DFT results

LC-ωPBE-D3(BJ)/SMD//B3LYP-D4 gives acetic acid-induced Si–O scission in Si(OSiH₃)(OH)₂-OSiH₃ (a cluster mimicking SiO₂) in aqueous medium (plus 3 explicit H2O, etchant conc. 1 M, proceeding associatively) (remark: this method missed its lab check; in ωB97M-V/SMD it lies below a neighboring minimum, so is no barrier from that side) a Gibbs free energy change from the isolated reactants to the second transition state (hydrogen transfer) at 25 °C of 70.1 kJ/mol.
DLPNO-CCSD(T)/CBS//B3LYP-D4 plus ωB97M-V/SMD solvation predicts that Si nitride Si-N bond cleavage by HF₂⁻ (Si(NH₂)₂(OH)-NHSiH₃ cluster, aqueous phase) (plus 3 explicit H2O, etchant conc. 1 M, proceeding associatively) (remark: this method missed its lab check; in ωB97M-V/SMD it lies below a neighboring minimum, so is no barrier from that side) has a Gibbs free energy change from the isolated reactants to the second transition state (hydrogen transfer) at 25 °C of 44.4 kJ/mol, a ΔG‡ for H transfer via TS3 measured from the separated reactants at 25 °C of 48.0 kJ/mol and a free energy of the Si–N bond-breaking transition state TS4 relative to the isolated reactants at 25 °C of 7.3 kJ/mol.
LC-ωPBE-D3(BJ)/SMD//B3LYP-D4 gives Ga-As bond breaking by OH⁻(aq) in GaAs modeled as a Ga(OH)₂(H₂O)-AsH₂ cluster (no further explicit waters, etchant at 1 mol/L, hydrolysis) (remark: this method missed its lab check; in ωB97M-V/SMD it lies below a neighboring minimum, so is no barrier from that side; includes the metal's uptake of water; the metal may hold too few waters; with so few waters the separated reactants lie too high, so the etchant seems too reactive) a Gibbs free energy change from the isolated reactants to the second transition state (hydrogen transfer) at 25 °C of -21.2 kJ/mol.
LC-ωPBE-D3(BJ)/SMD//B3LYP-D4 gives the acidic hydrolysis of Si(NH₂)₂(OH)-OSiH₃ (a SiON cluster model) at the Si-O bond by H₃O⁺ in aqueous solution (plus 3 explicit H2O, etchant conc. 1 M, proceeding associatively) (remark: this method missed its lab check; in ωB97M-V/SMD it lies below a neighboring minimum, so is no barrier from that side) a Gibbs free energy change from the isolated reactants to the second transition state (hydrogen transfer) at 25 °C of -12.0 kJ/mol.
LC-ωPBE-D3(BJ)/SMD//B3LYP-D4 gives the aqueous cleavage of the Si-O bond of Si(OSiH3)2(CH3)-OSiH3 (a cluster model of a low-k organosilicate) by water (helped by NH4⁺) (plus 3 explicit H2O, etchant conc. 1 M, proceeding associatively) (remark: this method missed its lab check; in ωB97M-V/SMD it lies below a neighboring minimum, so is no barrier from that side) a Gibbs energy of the Si–O cleavage/H-transfer transition state TS2 at 25 °C relative to the reactants at infinite separation of 101.0 kJ/mol.
ωB97M-V/SMD//B3LYP-D4 gives the reaction GeH₂(OH)-GeH₃ + H2O (Ge-Ge cleavage, aqueous, Ge cluster model) (model with 3 extra explicit waters, reacting directly in pure water without forming an adduct) (remark: this method missed its lab check; in ωB97M-V/SMD it lies below a neighboring minimum, so is no barrier from that side) a Gibbs free energy change from the isolated reactants to the second transition state (hydrogen transfer) at 25 °C of 129.0 kJ/mol.
ωB97M-V/SMD//B3LYP-D4 predicts that the aqueous-phase reaction of HO₂⁻ with the silicon cluster model SiH₂(SiH₃)-SiH₃ that breaks the Si–Si bond but not the O–O bond (plus 3 explicit H2O, etchant conc. 1 M, proceeding associatively) (remark: this method missed its lab check; no saddle was found, so a constrained structure stands in for it) has a free energy of the Si–Si cleavage transition state TS2 at 25 °C relative to the reactants at infinite separation of 62.2 kJ/mol.
PBE0-D3(BJ)/SMD//B3LYP-D4 gives the splitting of the Si–Br bond in Si(SiH₃)₃–Br (a cluster mimicking Si after halogen-based etching) on reaction with NH₃ under aqueous conditions (plus 3 explicit H2O, etchant conc. 1 M, proceeding associatively) (remark: this method missed its lab check; no saddle was found, so a constrained structure stands in for it) a Gibbs energy at 25 °C of the second transition state, where the silicon–bromine bond breaks, referenced to infinitely separated reactants of 30.9 kJ/mol.
ωB97M-V/SMD//B3LYP-D4 gives the NH₃-promoted cleavage of the Si–F bond by H2O in aqueous Si(OSiH₃)₃–F (a model cluster for fluorinated SiO₂) (plus 3 explicit H2O, etchant conc. 1 M, proceeding associatively) (remark: this method missed its lab check; in ωB97M-V/SMD it lies below a neighboring minimum, so is no barrier from that side) a Gibbs free energy change from the isolated reactants to the second transition state (hydrogen transfer) at 25 °C of 26.5 kJ/mol.
ωB97M-V/C-PCM//B3LYP-D4 gives the aqueous cleavage of the Si-O bond of Si(CH3)-O at a corner of the cage Si4O6, whose other corners bear H (a cluster model of a low-k organosilicate) by HF (plus 3 explicit H2O, etchant conc. 1 M, proceeding associatively) (remark: this method missed its lab check; in ωB97M-V/SMD it lies below a neighboring minimum, so is no barrier from that side) a ΔG_TS2 (Si-O breaking + 2 H transfers, T = 25 °C, relative to the free reactants) of 60.1 kJ/mol.
LC-ωPBE-D3(BJ)/SMD//B3LYP-D4 gives the aqueous cleavage of the B-O bond of [B(OH)F2-OSiH3]⁻ (a cluster model of borosilicate glass) by acid hydrolysis with H3O⁺ (3 more waters included explicitly, 1 mol dm⁻³ etchant, proceeds dissociatively) (remark: this method missed its lab check; no saddle was found, so a constrained structure stands in for it) a G_rel(TS2) at 25 °C (B–O bond making, isolated reactants = 0) of 63.7 kJ/mol.
r2SCAN-D4/SMD//B3LYP-D4 predicts that the aqueous cleavage of the Si-N bond of Si(NH2)3-NHSi(OH)3 (a cluster model of silicon nitride) by OH⁻ (3 further explicit waters, etchant at 1 mol/L, associative path) (remark: this method missed its lab check; in ωB97M-V/SMD it lies below a neighboring minimum, so is no barrier from that side) has a free energy at 25 °C of the second activated complex (2 hydrogen transfers) relative to the sum of the individual reactant free energies of 17.8 kJ/mol and a ΔG_TS4 relative to the sum of the isolated reactants (H transfer, T = 25 °C) of -15.2 kJ/mol.
ωB97M-V/C-PCM//B3LYP-D4 gives Ga-As bond breaking by OH⁻(aq) in GaAs modeled as a GaCl₂(H₂O)-AsH₂ cluster (3 more waters included explicitly, 1 mol dm⁻³ etchant, proceeds by hydrolysis) (remark: this method missed its lab check; in ωB97M-V/SMD it lies below a neighboring minimum, so is no barrier from that side; includes the metal's uptake of water; the metal may hold too few waters) a Gibbs free energy change from the isolated reactants to the second transition state (hydrogen transfer) at 25 °C of -4.0 kJ/mol.
LC-ωPBE-D3(BJ)/SMD//B3LYP-D4 gives hydrolytic cleavage of the gallium–arsenic bond of the GaAs model compound Ga(OH)₂(H₂O)-AsH₂ by H₃O⁺ in aqueous acid (6 more waters included explicitly, 1 mol dm⁻³ etchant, proceeds by hydrolysis) (remark: this method missed its lab check; in ωB97M-V/SMD it lies below a neighboring minimum, so is no barrier from that side; includes the metal's uptake of water; the metal may hold too few waters) a Gibbs energy at 25 °C of the second transition state, where the gallium–arsenic bond breaks, referenced to infinitely separated reactants of -4.4 kJ/mol.
ωB97M-V/SMD//B3LYP-D4 predicts that HF/HCl-induced Si–O scission in Si(OH)₂F-OSi(OH)₃ (a cluster mimicking SiO₂) in aqueous medium (with 3 extra water molecules treated explicitly, 1 mol L⁻¹ preassembled etchant, via an associative pathway) (remark: this method missed its lab check; in ωB97M-V/SMD it lies below a neighboring minimum, so is no barrier from that side) has a Gibbs free energy change from the isolated reactants to the second transition state (hydrogen transfer) at 25 °C of 20.1 kJ/mol.
ωB97M-V/SMD//B3LYP-D4 predicts that the wet-etch step in which HCl in water breaks the Ge-O bond of the GeO₂ cluster model GeCl(OH)₂-OGeH₃ (with 3 extra water molecules treated explicitly, 1 mol L⁻¹ preassembled etchant, via an associative pathway) (remark: this method missed its lab check; in ωB97M-V/SMD it lies below a neighboring minimum, so is no barrier from that side) has a Gibbs free energy change from the isolated reactants to the second transition state (hydrogen transfer) at 25 °C of 21.5 kJ/mol.